| compound | space group | theory | result |
|---|---|---|---|
| NiPdPtZn | I-4m2 | DFT-r2SCAN | electrons per atom (filled shells, Zn 3d) 10; band centre from the Fermi level (filled shells, Zn 3d) -7.27 eV |
| Eu6In2NH | Fm-3m | r2SCAN+rVV10 | electrons per atom (filled shells, Eu 5d) 1.4; band centre from the Fermi level (filled shells, Eu 5d) -1.90 eV; electrons per atom (filled shells, Eu 4f) 6.8; band centre from the Fermi level (filled shells, Eu 4f) -0.37 eV; electrons per atom (filled shells, In 5s) 1.1; band centre from the Fermi level (filled shells, In 5s) -5.08 eV |
| V2InC | P63/mmc | DFT-r2SCAN | electrons per atom (filled shells, V 3d) 3.9; band centre from the Fermi level (filled shells, V 3d) -2.51 eV; electrons per atom (filled shells, In 5s) 1.1; band centre from the Fermi level (filled shells, In 5s) -6.19 eV; electrons per atom (filled shells, In 5p) 2.3; band centre from the Fermi level (filled shells, In 5p) -3.72 eV |
| Tl3PaPu2S6 | C2/m | r2SCAN+rVV10 | electrons per atom (filled shells, Tl 6s) 1.9; band centre from the Fermi level (filled shells, Tl 6s) -5.82 eV; electrons per atom (filled shells, Tl 6p) 0.9; electrons per atom (filled shells, Pa 6d) 2.4; electrons per atom (filled shells, Pa 5f) 1.8; band centre from the Fermi level (filled shells, Pa 5f) -1.47 eV |
| CaBi2Te4 | R-3m | r2SCAN+rVV10 | electrons per atom (filled shells, Bi 6s) 2.0; band centre from the valence band top (filled shells, Bi 6s) -10.80 eV; electrons per atom (filled shells, Bi 6p) 2.5; electrons per atom (filled shells, Te 5s) 1.9; band centre from the valence band top (filled shells, Te 5s) -10.62 eV; electrons per atom (filled shells, Te 5p) 4.6 |
| YRh2Sn | Fm-3m | DFT-r2SCAN | electrons per atom (filled shells, Y 4d) 2.1; band centre from the Fermi level (filled shells, Y 4d) -3.13 eV; electrons per atom (filled shells, Rh 4d) 8.4; band centre from the Fermi level (filled shells, Rh 4d) -2.67 eV; electrons per atom (filled shells, Sn 5s) 1.3; band centre from the Fermi level (filled shells, Sn 5s) -8.51 eV |
| ScCoGe | P4/nmm | DFT-r2SCAN | electrons per atom (filled shells, Ge 4p) 3.3; band centre from the Fermi level (filled shells, Ge 4p) -3.24 eV |
| C4H5IN4O2 | P-1 | r2SCAN+rVV10 | electrons per atom (filled shells, N 2p) 2.7; band centre from the valence band top (filled shells, N 2p) -5.03 eV; electrons per atom (filled shells, I 5p) 4.7; band centre from the valence band top (filled shells, I 5p) -1.26 eV |
| Lu2RhIr | Fm-3m | DFT-r2SCAN | electrons per atom (filled shells, Lu 5d) 2.1; band centre from the Fermi level (filled shells, Lu 5d) -2.90 eV; electrons per atom (filled shells, Lu 4f) 14; band centre from the Fermi level (filled shells, Lu 4f) -4.35 eV; electrons per atom (filled shells, Rh 4d) 8.4; band centre from the Fermi level (filled shells, Rh 4d) -2.53 eV |
| Ba2CuF6 | Cmce | r2SCAN+U | electrons per atom (filled shells, Ba 5p) 5.9; band centre from the valence band top (filled shells, Ba 5p) -9.62 eV; electrons per atom (filled shells, Cu 3d) 9.1; band centre from the valence band top (filled shells, Cu 3d) -2.81 eV; electrons per atom (filled shells, F 2p) 5.8; band centre from the valence band top (filled shells, F 2p) -2.43 eV |
| UReB3 | P63/mmc | DFT-r2SCAN | electrons per atom (filled shells, B 2p) 2.3; band centre from the Fermi level (filled shells, B 2p) -4.02 eV |
| Nb6NiRh | Pm-3 | DFT-r2SCAN | electrons per atom (filled shells, Nb 4d) 4.2; band centre from the Fermi level (filled shells, Nb 4d) -2.22 eV; electrons per atom (filled shells, Ni 3d) 8.7; band centre from the Fermi level (filled shells, Ni 3d) -2.10 eV; electrons per atom (filled shells, Rh 4d) 8.1; band centre from the Fermi level (filled shells, Rh 4d) -3.32 eV |
| LaAg7Ga5 | Imm2 | DFT-r2SCAN | electrons per atom (filled shells, La 5d) 2.4; band centre from the Fermi level (filled shells, La 5d) -2.38 eV; electrons per atom (filled shells, La 4f) 0.1; band centre from the Fermi level (filled shells, La 4f) -2.21 eV; electrons per atom (filled shells, Ag 4d) 9.8; band centre from the Fermi level (filled shells, Ag 4d) -5.28 eV |
| MnSbO | P4/nmm | r2SCAN+rVV10 | electrons per atom (filled shells, O 2p) 5.2; band centre from the Fermi level (filled shells, O 2p) -5.45 eV |
| C21H15BrO | P-1 | r2SCAN+rVV10 | electrons per atom (filled shells, C 2p) 2.8; band centre from the valence band top (filled shells, C 2p) -4.79 eV; electrons per atom (filled shells, H 1s) 0.7; band centre from the valence band top (filled shells, H 1s) -5.89 eV; electrons per atom (filled shells, O 2p) 4.3; band centre from the valence band top (filled shells, O 2p) -4.82 eV |
| YCo2RhB2 | Cmmm | DFT-r2SCAN | electrons per atom (filled shells, B 2p) 2.6; band centre from the Fermi level (filled shells, B 2p) -4.10 eV |